Within DFT-r2SCAN, Hf8Rh2O [C2/m] is found to have a ρ × λ (worst axis) of 39.2 ×10⁻¹⁶ Ω m².